interstitial O near the interface of SiO2 on the polar faces of GaN, 0.2 Å into the GaN from interface 1, the Ga face, (0001), of GaN against SiO2, bonded to 2 Ga + 1 N at charge +2, bonded to 3 Ga at charge -2 | r2SCAN (remark: one site in one model; one charge is only metastable; the same calculation in HSE06 missed its lab check) | ε(+1/0) − E_VBM, GaN -0.19 eV
an O vacancy near the interface of Al2SiO5 on GaN(0001), 3.3 Å into the amorphous Al2SiO5 from interface 1, the Ga face, (0001), of GaN against Al2SiO5, at a site bonded to 2 Al + 1 Si | TASK (remark: one site in one model; includes a wider rearrangement of the stack; not converged with the cell's size; a lower structure may be missing; the same calculation in HSE06 missed its lab check) | ε(+2/0) − E_VBM, GaN 2.85 eV
an O vacancy with added 2 H near the interface of Al2O3 on GaN(0001), 1.1 Å into the amorphous Al2O3 from interface 1, the Ga face, (0001), of GaN against Al2O3 | HISS (remark: one site in one model; the passivant doesn't stay bonded at the defect; includes a wider rearrangement of the stack; the same calculation in HSE06 missed its lab check) | ε(+4/+2) − E_VBM, GaN 1.24 eV
missing nitrogen atom near the interface of Al0.5Ga0.5N coherently grown on GaN(0001), depth 3.6 Å in GaN, interface 2 = N-polar (000-1) GaN meeting Al0.5Ga0.5N, 4 Ga nearest neighbours | HISS (remark: one site in one model; a metastable level in HSE06; the same calculation in HSE06 missed its lab check) | ε(+3/+2) − E_VBM, GaN 0.94 eV | ε(+2/+1) − E_VBM, GaN 0.86 eV
nitrogen vacancy (V_N) in the vicinity of the Si3N4/GaN(1-100) interface, 0.5 Å from interface 2 on the GaN side, at a site with 3 Ga and 1 Si nearest neighbours | HSE06 (remark: one site in one model; this method missed its lab check) | ε(+1/0) − E_VBM, GaN 2.41 eV | conduction band minimum of GaN minus the (+1/0) charge transition level 0.80 eV | Fermi level above the amorphous Si3N4 VBM at which charge states +1 and 0 have equal formation energy 1.40 eV | E_CBM(a-Si3N4) − ε(+1/0) 3.04 eV | ε(0/-1) − E_VBM, GaN 2.44 eV | conduction band minimum of GaN minus the (0/-1) charge transition level 0.77 eV
a Ga vacancy near the interface of pseudomorphic Al0.25Ga0.75N on GaN(0001), 1.0 Å into the Al0.25Ga0.75N from interface 2, the N face, (000-1), of GaN against Al0.25Ga0.75N, at a site bonded to 4 N | r2SCAN (remark: one site in one model; one charge is only metastable; a broken-symmetry spin state; the same calculation in HSE06 missed its lab check) | ε(+1/0) − E_VBM, GaN -0.01 eV